Calculated properties

PET-OMat-S (machine-learned potential) predicts that TiMoN₂ in P3̄m1, #164 has a G_VRH of 182.2 GPa, an aggregate Young's modulus Y (VRH) of 454.2 GPa, a single-crystal elastic constant C11 of 478.6 GPa, a single-crystal elastic constant C12 of 153.8 GPa, a single-crystal elastic constant C13 of 209.0 GPa and a single-crystal elastic constant C33 of 624.1 GPa.

vdW-DF-cx predicts that rhombohedral Sb₂Se₃ in R3̄m, #166 has a G_VRH of 24.44 GPa, an aggregate Young's modulus Y (VRH) of 59.62 GPa, a single-crystal elastic constant C11 of 89.71 GPa, a single-crystal elastic constant C12 of 22.31 GPa, a single-crystal elastic constant C13 of 21.60 GPa and a single-crystal elastic constant C33 of 37.13 GPa.